Relaxed structures from a DFT study of a Ga vacancy near the interface of pseudomorphic Al0.25Ga0.75N on GaN(0001)

They can include metastable forms and reference structures, such as a clean host or a free molecule. Learned potentials proposed many of the starting structures, and made any amorphous part.

A periodic cell (Al40Ga279N320, charge +2, net moment 1 μB), relaxed in HSE06:
639
Lattice="12.7344 11.0283 0 -12.7344 11.0283 0 0 0 25.7721" pbc="T T T"
N 0 1.837 0.721
N -4.775 4.59 0.715
N -1.589 4.589 0.72
N 1.589 4.589 0.721
N 4.774 4.589 0.72
N -0.001 7.348 0.673
N 3.182 7.35 0.718
N 6.365 7.349 0.671
N -6.368 7.35 0.669
N -3.184 7.351 0.716
N -11.142 10.105 0.718
N -7.963 10.106 0.716
N -4.777 10.105 0.715
N -1.596 10.105 0.714
N 1.593 10.104 0.713
N 4.774 10.105 0.714
N 7.962 10.105 0.716
N 11.141 10.106 0.717
N -9.553 12.863 0.676
N -6.372 12.865 0.718
N -3.188 12.862 0.669
N -0.002 12.864 0.71
N 3.184 12.862 0.666
N 6.369 12.864 0.714
N 9.553 12.863 0.674
N -4.782 15.618 0.715
N -1.593 15.619 0.711
N 1.589 15.619 0.709
N 4.778 15.619 0.71
N -3.185 18.38 0.714
N -0.001 18.378 0.667
N 3.183 18.38 0.712
Ga -3.182 3.667 1.341
Ga 3.182 3.667 1.344
Ga -4.781 6.432 1.335
Ga -1.588 6.432 1.339
Ga 1.586 6.432 1.341
Ga 4.779 6.432 1.339
Ga -9.551 9.185 1.349
Ga -6.369 9.181 1.337
Ga -3.186 9.187 1.349
Ga -0.001 9.182 1.335
Ga 3.183 9.187 1.348
Ga 6.367 9.182 1.336
Ga -11.139 11.946 1.341
Ga -7.966 11.946 1.341
Ga -4.774 11.947 1.337
Ga -1.599 11.947 1.333
Ga 1.596 11.947 1.332
Ga 4.771 11.947 1.334
Ga 7.965 11.947 1.338
Ga 11.138 11.946 1.342
Ga -3.187 14.695 1.333
Ga -0.002 14.7 1.343
Ga 3.183 14.694 1.33
Ga 6.368 14.7 1.347
Ga -4.782 17.46 1.335
Ga -1.589 17.459 1.332
Ga 1.586 17.459 1.331
Ga 4.78 17.459 1.332
Ga -0.002 20.208 1.336
Ga 0 3.672 1.358
Ga 9.551 9.187 1.351
Ga -6.37 14.7 1.354
N -3.179 3.665 3.305
N 0.002 3.666 3.319
N 3.18 3.664 3.31
N -4.777 6.427 3.296
N -1.59 6.425 3.302
N 1.589 6.425 3.304
N 4.775 6.425 3.302
N -9.55 9.181 3.307
N -6.372 9.183 3.3
N -3.187 9.184 3.305
N -0.002 9.182 3.295
N 3.184 9.184 3.304
N 6.369 9.182 3.297
N 9.554 9.185 3.309
N -11.141 11.939 3.307
N -7.967 11.942 3.307
N -4.781 11.942 3.3
N -1.598 11.942 3.294
N 1.593 11.942 3.292
N 4.777 11.942 3.294
N 7.967 11.942 3.3
N 11.146 11.941 3.307
N -6.373 14.696 3.313
N -3.189 14.694 3.294
N -0.003 14.696 3.297
N 3.185 14.694 3.289
N 6.371 14.696 3.302
N -4.779 17.455 3.296
N -1.593 17.454 3.293
N 1.589 17.453 3.292
N 4.778 17.453 3.292
N -0.002 20.207 3.299
Ga 0.003 1.828 3.941
Ga -4.773 4.588 3.929
Ga -1.59 4.588 3.939
Ga 1.592 4.589 3.943
Ga 4.77 4.588 3.939
Ga -6.367 7.344 3.93
Ga -3.184 7.345 3.93
Ga -0.001 7.348 3.934
Ga 3.183 7.347 3.931
Ga 6.366 7.346 3.933
Ga -11.144 10.095 3.925
Ga -7.96 10.103 3.936
Ga -4.779 10.103 3.931
Ga -1.593 10.104 3.928
Ga 1.59 10.104 3.927
Ga 4.777 10.104 3.928
Ga 7.959 10.103 3.931
Ga 11.145 10.103 3.937
Ga -9.555 12.858 3.944
Ga -6.373 12.857 3.938
Ga -3.188 12.859 3.932
Ga -0.002 12.857 3.924
Ga 3.184 12.858 3.928
Ga 6.37 12.858 3.929
Ga 9.555 12.858 3.942
Ga -4.778 15.617 3.929
Ga -1.596 15.613 3.923
Ga 1.592 15.611 3.92
Ga 4.776 15.613 3.923
Ga -3.185 18.371 3.927
Ga -0.002 18.367 3.926
Ga 3.184 18.366 3.923
N 0.014 1.822 5.917
N -4.768 4.585 5.891
N -1.581 4.581 5.908
N 1.592 4.585 5.916
N 4.762 4.582 5.908
N -6.367 7.343 5.89
N -3.182 7.342 5.892
N -0.001 7.347 5.894
N 3.183 7.346 5.892
N 6.364 7.343 5.893
N -11.143 10.085 5.891
N -7.967 10.104 5.907
N -4.782 10.101 5.893
N -1.596 10.102 5.888
N 1.591 10.102 5.887
N 4.779 10.102 5.888
N 7.964 10.101 5.894
N 11.15 10.104 5.908
N -9.565 12.851 5.918
N -6.385 12.853 5.907
N -3.195 12.855 5.892
N -0.004 12.853 5.884
N 3.187 12.853 5.886
N 6.378 12.854 5.891
N 9.568 12.854 5.909
N -4.783 15.613 5.891
N -1.598 15.608 5.883
N 1.592 15.604 5.88
N 4.78 15.608 5.883
N -3.185 18.371 5.888
N -0.002 18.362 5.887
N 3.184 18.361 5.885
Ga -3.18 3.668 6.528
Ga 0.006 3.661 6.542
Ga 3.177 3.661 6.543
Ga -4.773 6.423 6.52
Ga -1.59 6.427 6.524
Ga 1.592 6.435 6.523
Ga 4.772 6.427 6.524
Ga -9.554 9.164 6.514
Ga -6.37 9.179 6.521
Ga -3.186 9.183 6.52
Ga -0.002 9.189 6.519
Ga 3.184 9.188 6.519
Ga 6.369 9.184 6.521
Ga 9.552 9.178 6.521
Ga -11.143 11.904 6.525
Ga -7.974 11.939 6.542
Ga -4.785 11.938 6.526
Ga -1.598 11.939 6.519
Ga 1.591 11.94 6.518
Ga 4.781 11.939 6.519
Ga 7.967 11.938 6.527
Ga 11.157 11.939 6.543
Ga -6.372 14.696 6.527
Ga -3.19 14.693 6.519
Ga -0.004 14.689 6.513
Ga 3.186 14.69 6.514
Ga 6.372 14.693 6.519
Ga -1.598 17.442 6.512
Ga 1.592 17.437 6.508
Ga 4.78 17.442 6.512
Ga -4.778 17.452 6.519
Ga 0.003 20.193 6.516
N 0.02 3.637 8.536
N 3.164 3.637 8.534
N -3.17 3.665 8.491
N -4.773 6.424 8.479
N -1.587 6.42 8.487
N 1.591 6.436 8.484
N 4.769 6.421 8.486
N -9.553 9.149 8.486
N -6.383 9.183 8.483
N -3.194 9.184 8.483
N -0.005 9.191 8.479
N 3.187 9.191 8.481
N 6.377 9.185 8.481
N 9.566 9.183 8.487
N -11.142 11.847 8.528
N -8.013 11.947 8.537
N -4.807 11.941 8.49
N -1.607 11.942 8.478
N 1.591 11.942 8.477
N 4.791 11.942 8.479
N 7.99 11.942 8.491
N 11.196 11.947 8.538
N -6.381 14.694 8.492
N -3.197 14.692 8.477
N -0.007 14.688 8.474
N 3.19 14.688 8.472
N 6.38 14.692 8.48
N -1.601 17.437 8.47
N 1.592 17.429 8.464
N 4.784 17.437 8.47
N -4.778 17.452 8.479
N 0.003 20.178 8.487
Ga 0.076 1.801 9.133
Ga -4.768 4.587 9.114
Ga -1.588 4.587 9.118
Ga 1.593 4.617 9.126
Ga 4.769 4.588 9.117
Ga -6.369 7.338 9.104
Ga -3.185 7.345 9.111
Ga 6.368 7.347 9.109
Ga -0.003 7.36 9.112
Ga 3.186 7.359 9.114
Ga -7.974 10.089 9.107
Ga -4.79 10.101 9.113
Ga -1.6 10.107 9.112
Ga 1.59 10.109 9.112
Ga 4.785 10.107 9.112
Ga 7.97 10.102 9.114
Ga 11.159 10.089 9.109
Ga -9.627 12.83 9.133
Ga -6.396 12.86 9.125
Ga -3.202 12.857 9.11
Ga -0.007 12.852 9.11
Ga 3.19 12.853 9.107
Ga 6.385 12.856 9.113
Ga 9.58 12.861 9.124
Ga -4.781 15.616 9.113
Ga -1.601 15.601 9.108
Ga 1.592 15.592 9.103
Ga 4.782 15.601 9.108
Ga -0.004 18.327 9.094
Ga 3.187 18.326 9.097
Ga -3.182 18.365 9.107
Ga -11.142 10.004 9.166
N 0.005 18.337 11.047
N -4.753 4.587 11.074
N -1.57 4.583 11.079
N 4.75 4.585 11.077
N 1.594 4.663 11.082
N -6.377 7.348 11.06
N -3.19 7.348 11.07
N -0.01 7.372 11.068
N 3.192 7.369 11.073
N 6.372 7.352 11.065
N -8.051 10.103 11.065
N -4.822 10.108 11.072
N -1.612 10.113 11.07
N 1.589 10.112 11.071
N 4.799 10.114 11.07
N 8 10.109 11.073
N 11.239 10.103 11.068
N -6.479 12.853 11.088
N -3.228 12.859 11.067
N -0.014 12.851 11.068
N 3.197 12.854 11.063
N 6.411 12.856 11.073
N 9.665 12.854 11.085
N -4.793 15.616 11.073
N -1.605 15.609 11.067
N 1.594 15.591 11.061
N 4.783 15.61 11.067
N 3.176 18.337 11.052
N -3.175 18.374 11.066
N 0.364 1.801 11.27
N -9.912 12.837 11.261
Ga -9.669 9.158 11.614
Ga 0.112 20.179 11.628
Ga -3.165 3.672 11.722
Ga 0.037 3.779 11.746
Ga -4.78 6.432 11.708
Ga -1.593 6.453 11.713
Ga 1.589 6.505 11.722
Ga 4.78 6.454 11.713
Ga -6.408 9.177 11.704
Ga -3.206 9.195 11.696
Ga -0.012 9.211 11.711
Ga 3.194 9.213 11.699
Ga 6.388 9.194 11.708
Ga 9.589 9.179 11.694
Ga -4.822 11.944 11.709
Ga -1.618 11.95 11.707
Ga 4.796 11.95 11.707
Ga 8.009 11.945 11.711
Ga 1.593 11.951 11.707
Ga -6.385 14.703 11.71
Ga -3.198 14.696 11.709
Ga -0.008 14.688 11.693
Ga 3.191 14.686 11.705
Ga 6.381 14.698 11.698
Ga -1.594 17.444 11.704
Ga 1.589 17.416 11.693
Ga 4.778 17.446 11.703
Ga -4.776 17.461 11.708
Ga 3.148 3.781 11.757
Ga -8.041 11.897 11.754
Ga 11.223 11.897 11.757
N 1.597 1.402 11.877
N -11.115 12.178 13.281
N -9.573 9.211 13.573
N -3.2 9.204 13.642
N 3.189 9.211 13.645
N 9.57 9.2 13.636
N -0.004 14.708 13.64
N 6.371 14.712 13.644
N 0.017 20.198 13.602
N -3.177 3.654 13.675
N -0.001 3.743 13.662
N 3.186 3.712 13.682
N -4.812 6.46 13.666
N -1.568 6.476 13.67
N 1.561 6.49 13.676
N 4.811 6.477 13.669
N -6.39 9.165 13.659
N -0.007 9.176 13.669
N 6.381 9.17 13.666
N -8.007 11.977 13.672
N -4.765 11.974 13.664
N -1.634 11.975 13.666
N 1.621 11.975 13.666
N 4.755 11.975 13.666
N 8.007 11.974 13.666
N 11.132 11.975 13.677
N -6.374 14.718 13.65
N -3.19 14.676 13.667
N 3.185 14.673 13.664
N -4.802 17.488 13.666
N -1.56 17.484 13.66
N 1.561 17.476 13.65
N 4.799 17.486 13.66
Ga -0.036 1.917 14.249
Ga -11.146 10.066 14.214
Al -9.517 12.946 14.218
Al 0.004 18.373 14.249
Ga -4.782 4.606 14.291
Ga -1.613 4.638 14.307
Ga 4.799 4.639 14.306
Ga 1.59 4.657 14.321
Al -6.375 7.358 14.269
Ga -3.196 7.373 14.29
Al -0.008 7.383 14.282
Ga 3.19 7.385 14.297
Al 6.377 7.371 14.275
Ga -7.975 10.109 14.274
Ga -4.788 10.117 14.285
Ga -1.605 10.122 14.288
Ga 1.592 10.123 14.289
Ga 4.783 10.122 14.288
Ga 7.972 10.118 14.285
Ga 11.151 10.106 14.279
Ga -6.365 12.886 14.293
Al -3.193 12.874 14.272
Ga -0.005 12.871 14.285
Al 3.186 12.871 14.271
Ga 6.374 12.876 14.286
Al 9.549 12.883 14.279
Ga -4.773 15.634 14.29
Ga -1.591 15.623 14.285
Ga 1.589 15.616 14.282
Ga 4.775 15.624 14.285
Ga -3.179 18.386 14.285
Ga 3.176 18.377 14.263
N -9.577 12.88 16.1
N 0.003 18.4 16.141
N 0.017 1.888 16.187
N -4.806 4.588 16.242
N -1.565 4.593 16.248
N 4.804 4.592 16.248
N -6.373 7.363 16.16
N -3.19 7.399 16.242
N -0.005 7.367 16.172
N 3.185 7.402 16.247
N 6.37 7.363 16.167
N -11.114 10.138 16.154
N -8.001 10.103 16.218
N -4.756 10.102 16.237
N -1.63 10.102 16.241
N 1.621 10.102 16.243
N 4.75 10.102 16.242
N 7.997 10.102 16.237
N 11.12 10.102 16.223
N -6.381 12.913 16.238
N -3.193 12.875 16.164
N -0.004 12.909 16.239
N 3.185 12.874 16.164
N 6.373 12.911 16.239
N 9.559 12.878 16.165
N -4.808 15.616 16.242
N -1.563 15.616 16.237
N 1.56 15.615 16.235
N 4.803 15.617 16.237
N -3.181 18.426 16.235
N 3.176 18.436 16.214
N 1.56 4.602 16.254
Al -0.001 3.697 16.841
Ga 3.18 3.685 16.842
Ga -4.788 6.448 16.85
Al -9.556 9.206 16.817
Ga -6.374 9.19 16.843
Al -3.191 9.202 16.845
Al 3.185 9.207 16.848
Ga 6.371 9.194 16.85
Al 9.553 9.198 16.84
Ga -11.137 11.974 16.836
Ga -7.981 11.963 16.826
Ga -4.775 11.96 16.849
Ga -1.605 11.962 16.848
Ga 1.598 11.962 16.848
Ga 4.77 11.962 16.849
Ga 7.969 11.96 16.849
Ga 11.14 11.962 16.834
Al -6.368 14.716 16.849
Ga -3.185 14.705 16.849
Al -0.002 14.712 16.841
Ga 3.182 14.703 16.846
Al 6.365 14.714 16.844
Ga -1.582 17.476 16.841
Ga 1.583 17.474 16.835
Ga 4.777 17.477 16.84
Ga 0.002 20.223 16.827
Ga -3.188 3.68 16.855
Ga -1.589 6.457 16.858
Ga 1.583 6.466 16.862
Ga 4.784 6.456 16.858
Ga -0.005 9.199 16.853
Ga -4.781 17.476 16.85
N -0.002 3.68 18.726
N -9.563 9.204 18.706
N -3.19 9.199 18.734
N 3.183 9.2 18.738
N 9.556 9.2 18.728
N -6.37 14.712 18.735
N -0.002 14.713 18.731
N 6.366 14.713 18.733
N -3.185 3.647 18.804
N 3.181 3.642 18.792
N -4.813 6.461 18.802
N -1.562 6.461 18.808
N 1.558 6.462 18.811
N 4.807 6.461 18.808
N -6.377 9.163 18.795
N -0.003 9.162 18.806
N 6.37 9.161 18.803
N -11.112 11.975 18.779
N -8.004 11.977 18.78
N -4.75 11.974 18.801
N -1.629 11.974 18.802
N 1.622 11.975 18.802
N 4.744 11.974 18.802
N 7.994 11.974 18.801
N 11.117 11.976 18.785
N -3.185 14.675 18.802
N 3.182 14.675 18.799
N -4.807 17.489 18.803
N -1.557 17.491 18.794
N 1.558 17.49 18.788
N 4.801 17.492 18.793
N 0.007 20.194 18.777
Ga -0.001 1.855 19.411
Ga -4.786 4.6 19.412
Ga -1.587 4.599 19.413
Ga 1.583 4.599 19.41
Ga 4.78 4.599 19.411
Al -6.373 7.361 19.405
Ga -3.189 7.369 19.414
Al -0.003 7.363 19.416
Ga 3.184 7.371 19.418
Al 6.369 7.361 19.412
Ga -11.137 10.116 19.406
Ga -7.975 10.115 19.399
Ga -4.775 10.113 19.41
Ga -1.603 10.114 19.412
Ga 1.597 10.115 19.413
Ga 4.77 10.114 19.413
Ga 7.968 10.113 19.411
Ga 11.139 10.114 19.402
Al -9.554 12.875 19.406
Ga -6.374 12.881 19.406
Al -3.188 12.874 19.409
Ga -0.003 12.882 19.409
Al 3.183 12.874 19.408
Ga 6.367 12.882 19.411
Al 9.553 12.874 19.406
Ga -4.783 15.627 19.412
Ga -1.585 15.628 19.407
Ga 1.583 15.627 19.405
Ga 4.779 15.628 19.407
Ga -3.182 18.396 19.408
Al 0.001 18.39 19.399
Ga 3.179 18.4 19.4
N -6.371 7.358 21.294
N -0.002 7.357 21.302
N 6.367 7.356 21.3
N -9.555 12.87 21.292
N -3.188 12.871 21.297
N 3.183 12.871 21.296
N 9.554 12.869 21.294
N -0.001 18.389 21.287
N 0.001 1.879 21.363
N -4.808 4.581 21.367
N -1.559 4.58 21.367
N 1.558 4.58 21.365
N 4.804 4.58 21.366
N -3.186 7.394 21.369
N 3.182 7.394 21.372
N -11.112 10.098 21.358
N -7.997 10.097 21.356
N -4.748 10.095 21.365
N -1.628 10.095 21.368
N 1.623 10.095 21.369
N 4.743 10.095 21.368
N 7.993 10.095 21.366
N 11.112 10.096 21.358
N -6.374 12.906 21.362
N -0.002 12.908 21.365
N 6.368 12.908 21.366
N -4.811 15.609 21.367
N -1.561 15.611 21.363
N 1.558 15.612 21.361
N 4.807 15.611 21.363
N -3.183 18.423 21.363
N 3.181 18.426 21.356
Ga -3.184 3.671 21.973
Al -0.001 3.68 21.976
Ga 3.181 3.671 21.975
Ga -4.786 6.442 21.973
Ga -1.586 6.442 21.975
Ga 1.583 6.442 21.976
Ga 4.782 6.441 21.975
Al -9.553 9.196 21.97
Ga -6.372 9.186 21.969
Al -3.187 9.195 21.974
Ga -0.002 9.187 21.975
Al 3.183 9.195 21.976
Ga 6.367 9.186 21.974
Al 9.552 9.195 21.971
Ga -11.136 11.956 21.975
Ga -7.971 11.955 21.972
Ga -4.772 11.956 21.971
Ga -1.602 11.956 21.972
Ga 1.598 11.957 21.971
Ga 4.768 11.956 21.972
Ga 7.967 11.956 21.972
Ga 11.135 11.955 21.973
Al -6.37 14.707 21.973
Ga -3.185 14.7 21.971
Al -0.002 14.709 21.97
Ga 3.182 14.701 21.969
Al 6.366 14.709 21.972
Ga -4.783 17.47 21.973
Ga -1.584 17.471 21.969
Ga 1.583 17.472 21.967
Ga 4.78 17.471 21.968
Ga -0.001 20.215 21.97
N -3.183 3.636 23.93
N 3.181 3.636 23.931
N 0 3.676 23.869
N -4.812 6.454 23.929
N -1.559 6.452 23.932
N 1.556 6.452 23.932
N 4.808 6.452 23.932
N -9.553 9.192 23.863
N -6.371 9.152 23.926
N -3.187 9.191 23.867
N -0.002 9.151 23.931
N 3.183 9.19 23.869
N 6.368 9.151 23.93
N 9.552 9.192 23.865
N -11.11 11.968 23.931
N -7.997 11.968 23.928
N -4.746 11.968 23.928
N -1.629 11.968 23.928
N 1.625 11.968 23.928
N 4.742 11.968 23.928
N 7.995 11.968 23.929
N 11.109 11.968 23.93
N -6.37 14.704 23.867
N -3.186 14.666 23.928
N -0.002 14.706 23.863
N 3.183 14.666 23.925
N 6.367 14.705 23.866
N -4.81 17.482 23.93
N -1.558 17.483 23.925
N 1.556 17.483 23.924
N 4.807 17.483 23.925
N 0 20.181 23.927
Ga -0.001 1.844 24.537
Ga -4.78 4.593 24.532
Ga -1.588 4.592 24.535
Ga 1.586 4.592 24.537
Ga 4.778 4.592 24.535
Al -6.369 7.353 24.539
Ga -3.185 7.358 24.533
Al -0.001 7.352 24.543
Ga 3.182 7.357 24.534
Al 6.366 7.352 24.542
Ga -11.139 10.107 24.534
Ga -7.966 10.108 24.532
Ga -4.774 10.107 24.531
Ga -1.599 10.107 24.531
Ga 1.595 10.107 24.531
Ga 4.771 10.107 24.532
Ga 7.964 10.107 24.532
Ga 11.138 10.107 24.533
Al -9.552 12.866 24.545
Ga -6.37 12.872 24.533
Al -3.187 12.866 24.54
Ga -0.002 12.872 24.528
Al 3.183 12.866 24.538
Ga 6.367 12.872 24.531
Al 9.551 12.866 24.543
Ga -4.782 15.621 24.531
Ga -1.589 15.621 24.528
Ga 1.586 15.621 24.526
Ga 4.779 15.621 24.528
Ga -3.184 18.386 24.53
Al -0.001 18.381 24.538
Ga 3.182 18.386 24.528
